Computed values

O vacancy with added F near the interface of SiO2 on the polar faces of 4H-SiC, 0.9 Å into a-SiO2 from interface 1 (a-SiO2 on Si-face (0001) 4H-SiC) by DFT-HSE06 (remark: one site in one model; shallow levels aren't counted; the passivant doesn't stay bonded at the defect) -> stable charge state in the p-type limit (EF at the top of the 4H-SiC valence band) 1 e, defect charge state with the Fermi level at the conduction band edge of 4H-SiC -1 e
hydrogen interstitial (H_i) in the vicinity of the Al2O3–4H-SiC(0001) interface, 2.0 Å into the amorphous Al2O3 from interface 1, the Si face, (0001), of 4H-SiC against Al2O3, bonded to 1 O at charge +1, bonded to 2 Al at charge -1 by DFT-r2SCAN (remark: one site in one model; shallow levels aren't counted) -> stable charge state in the p-type limit (EF at the top of the 4H-SiC valence band) 1 e, defect charge state with the Fermi level at the conduction band edge of 4H-SiC -1 e